compound & case & method & remark & result \\
\hline
RhO2 on InAlP2(001) & - & r2SCAN with HSE06 band edges & this method failed its lab check & Schottky barrier to the conduction band 1.81 eV; Schottky barrier to the valence band 0.43 eV \\
hexagonal NbB$_2$ (10-11)/rhombohedral InF$_3$ (10-14) Schottky contact & - & r2SCAN+rVV10 with HSE06 band edges & this method failed a lab check: a barrier's change between two metals on one substrate & Schottky barrier to the conduction band 0.85 eV; Schottky barrier to the valence band 5.59 eV \\
hexagonal Nb$_2$GaC (10-10)/cubic ScPdSb (110) & - & r2SCAN+rVV10 & - & minimum distance across the interface d$_{min}$ 2.68 Å; interface dipole barrier 0.03 eV \\
tetragonal TiAlN$_2$ (001) [rock salt (100)]/hexagonal SrAs (10-10) & - & r2SCAN+rVV10 & - & minimum distance across the interface d$_{min}$ 2.60 Å; interface dipole barrier -0.98 eV \\
Ba$_{0.5}$Pb$_{0.5}$TiO$_3$/CaSnO$_3$ heterojunction, strained to NaNbO$_3$ (001) & - & a dielectric-dependent hybrid+SOC & this method failed a lab check: barrier for electrons & conduction band lineup (second layer measured from the first layer) 0.929 eV \\
Fm-3m NiSi2(111) on I4/mmm BaO2(001) & - & r2SCAN+rVV10 & - & minimum distance across the interface d$_{min}$ 1.56 Å; interface dipole barrier -0.21 eV \\
SrSi/ZnO (0001) stack & - & r2SCAN & - & interfacial energy σ -3.17 J/m2 \\
Lu on AlN(10-10) & - & r2SCAN with HSE06 band edges & this method failed its lab check & Schottky barrier to the conduction band 2.58 eV; Schottky barrier to the valence band 3.03 eV \\
brookite-type TiO$_2$ (110) with an Ir (001) overlayer & - & r2SCAN+rVV10 & this method failed a lab check: a work of adhesion's change between two substrates & interface separation energy 1.49 J/m2; work of adhesion W$_{ad}$ (at most 2γ_metal) 1.49 J/m2; wetting angle 125 deg \\
Pd$_2$Si (11−21) with a Co (0001) overlayer & - & r2SCAN+rVV10 & - & film–substrate separation 1.93 Å \\
TiB (210) with a Sc (0001) overlayer & - & r2SCAN+rVV10 & - & interface separation energy 3.37 J/m2; work of adhesion W$_{ad}$ (at most 2γ_metal) 3.00 J/m2; wetting angle 0 deg; film–substrate separation 1.91 Å \\
NaTaO$_3$ (120) with a Pt (001) overlayer & - & r2SCAN+rVV10 & - & film–substrate separation 1.92 Å \\
4H-SiC channel with an a-Ti$_{0.8}$Ga$_{0.2}$O$_{1.9}$ dielectric & - & dielectric-dependent PBE0 & a learned potential made the glass & calculated band gap of the dielectric 4.833 eV \\
orthorhombic Co$_2$Si (100)/cubic Sc$_3$InN (100) & - & r2SCAN+rVV10 & - & work of separation per unit area 4.45 J/m2; minimum distance across the interface d$_{min}$ 1.88 Å; contact potential V$_c$ 0.69 eV \\
gallium replacing silicon at the interface of C54 TiSi$_2$(311) on Si(111) & 1.3 × 10¹⁴ atoms per square centimeter & r2SCAN & the contact is strongly strained; an idealized interface; this method failed its lab check & ΔE vs. main interface site (Si site, Si interior) 1.14 eV; energy for Si-site substitution in the sixth atomic plane of Si with respect to the main interfacial site 1.00 eV; E$_{rel}$ (substitutional, Si atomic layer 3, main interface site = 0) 0.53 eV; E(Si site, 2nd atomic layer of Si) − E(main interface site) 0.00 eV; relative energy when substituting for Si in the first Si atomic layer (main interface site = 0) 0.11 eV; ΔE(X_Si, bulk C54-TiSi$_2$), referenced to the main interface site 0.74 eV \\
cubic Ir$_2$P (111)/tetragonal AgGaSe$_2$ (110) Schottky contact & - & r2SCAN+rVV10 with HSE06 band edges & this method failed a lab check: a barrier's change between two metals on one substrate & Schottky barrier to the conduction band 0.41 eV; Schottky barrier to the valence band 0.98 eV \\
Er3Si5 on CdSe(10-10) & - & r2SCAN & - & interfacial energy σ -0.41 J/m2 \\
Ge channel with an a-Y$_{0.7}$Ga$_{0.3}$O$_{1.5}$ dielectric & - & dielectric-dependent PBE0 & a learned potential made the glass; this method failed its lab check & calculated band gap of the dielectric 5.531 eV \\
tetragonal ZrAl$_3$ (001)/trigonal Rb$_2$PtC$_2$ (10-10) & - & r2SCAN+rVV10 & - & minimum distance across the interface d$_{min}$ 3.68 Å; interface dipole barrier 2.43 eV \\
a-HfO$_2$–largely disordered Lu interface, interfacial oxygen 7 nm⁻² & - & r2SCAN with HSE06 band edges & a learned potential made the glass; doubtful & Schottky barrier to the valence band 4.578 eV \\
interstitial copper impurity at the film-substrate interface of Si$_{0.75}$Ge$_{0.25}$ on Si(110) & 1.19 × 10¹⁴ atoms per square centimeter & r2SCAN & the alloy is an ordered stand-in & interface segregation energy E$_{seg}$ with respect to bulk Si -0.02 eV; impurity segregation energy (interface minus bulk Si$_{0.75}$Ge$_{0.25}$) -0.08 eV; relative solute energy in bulk Si$_{0.75}$Ge$_{0.25}$ (solute in bulk Si taken as zero) 0.07 eV \\
hexagonal Ti$_2$InN (0001)/tetragonal Ga$_2$Te$_5$ (100) & - & r2SCAN+rVV10 & - & minimum distance across the interface d$_{min}$ 2.61 Å; interface dipole barrier -0.33 eV \\
Ti$_2$N (110) with a K (110) overlayer & - & r2SCAN+rVV10 & - & interface separation energy 0.98 J/m2; work of adhesion W$_{ad}$ (at most 2γ_metal) 0.26 J/m2; wetting angle 0 deg; film–substrate separation 2.30 Å \\
TaSi$_2$/Si (001) stack, with segregated Y & - & r2SCAN & - & interfacial energy σ 1.30 J/m2 \\